First-principles data

* Al$_2$MoTi$_2$ (C2/m): DFT (r2SCAN) near-Fermi-level density of states (DOS, window half-width ≈ 0.2 eV) 0.655 states/eV per atom, direction-averaged ω$_p$ 3.268 eV, product of resistivity and electron mean free path, averaged over directions 15.73 10⁻¹⁶ Ω m²